Simulation summary

formula  symmetry  system  functional  result
Ac2GeTe7  Cmm2  wavelength: 633, thickness: 10  r2SCAN meta-GGA  b* value 6; C*_ab 8; solar absorptance of a flat surface 47 %; T_vis (daylight, 10 nm thick film) 62 %; hyperbolic bandwidth 1.43 eV; variation of reflectance R with polarisation at 633 nm 18 points
Sr-Pd-Pt compound Sr6PdPt  Fm-3m  wavelength: 633, thickness: 10  GGA-PBE  b* value 12; C*_ab 15; solar absorptance of a flat surface 46 %; T_vis (daylight, 10 nm thick film) 56 %; hyperbolic bandwidth 0.00 eV; variation of reflectance R with polarisation at 633 nm 0 points
sodium platinum boride Na3Pt4B2  Amm2  wavelength: 633, thickness: 10  GGA-PBEsol  b* value -10; C*_ab 10; solar absorptance of a flat surface 64 %; T_vis (daylight, 10 nm thick film) 51 %; hyperbolic bandwidth 0.22 eV; variation of reflectance R with polarisation at 633 nm 20 points
sodium molybdenum sulfide NaMo2S4  R-3m  wavelength: 633, thickness: 10  GGA-PBEsol  b* value -5; C*_ab 5; solar absorptance of a flat surface 54 %; T_vis (daylight, 10 nm thick film) 54 %; hyperbolic bandwidth 0.00 eV; variation of reflectance R with polarisation at 633 nm 12 points
Y-Rh-Hg compound Y2RhHg  Fm-3m  wavelength: 633, thickness: 10  GGA-PBEsol  b* value -1; C*_ab 3; solar absorptance of a flat surface 42 %; T_vis (daylight, 10 nm thick film) 37 %; hyperbolic bandwidth 0.00 eV; variation of reflectance R with polarisation at 633 nm 0 points
potassium copper telluride KCuTe2  P4/nmm  wavelength: 520, thickness: 10  r2SCAN meta-GGA  b* value 9; C*_ab 14; solar absorptance of a flat surface 42 %; VLT of a 10 nm film 84 %; hyperbolic bandwidth 2.00 eV
barium magnesium tantalum oxide BaMgTa2O6  R3  wavelength: 633, thickness: 200  GGA-PBEsol  b* value 34; C*_ab 36; solar absorptance of a flat surface 61 %; T_vis (daylight, 200 nm thick film) 4 %; hyperbolic bandwidth 0.00 eV; variation of reflectance R with polarisation at 633 nm 10 points
lithium aluminum germanide LiAlGe  P4/nmm  wavelength: 250, thickness: 10  GGA-PBEsol  b* value -11; C*_ab 11; solar absorptance of a flat surface 53 %; T_vis (daylight, 10 nm thick film) 17 %; hyperbolic bandwidth 0.20 eV; variation of reflectance R with polarisation at 250 nm 2 points
barium iridium iodide Ba2Ir2I  R-3m  wavelength: 1550, thickness: 10  GGA-PBE  b* value -8; C*_ab 10; solar absorptance of a flat surface 62 %; T_vis (daylight, 10 nm thick film) 48 %; hyperbolic bandwidth 0.22 eV; variation of reflectance R with polarisation at 1550 nm 9 points
tantalum nitride Ta3N4  Pm-3m  wavelength: 633, thickness: 10  GGA-PBEsol  b* value -15; C*_ab 20; solar absorptance of a flat surface 33 %; VLT of a 10 nm film 43 %; hyperbolic bandwidth 0.00 eV
Ca-Cu-Zn compound CaCu3Zn2  P6/mmm  wavelength: 800, thickness: 10  GGA-PBEsol  b* value 12; C*_ab 13; solar absorptance of a flat surface 23 %; T_vis (daylight, 10 nm thick film) 49 %; hyperbolic bandwidth 0.00 eV; variation of reflectance R with polarisation at 800 nm 13 points
Au-Cd compound Au3Cd  P63/mmc  wavelength: 633, thickness: 10  GGA-PBEsol  b* value 16; C*_ab 17; solar absorptance of a flat surface 21 %; T_vis (daylight, 10 nm thick film) 46 %; hyperbolic bandwidth 0.00 eV; variation of reflectance R with polarisation at 633 nm 1 points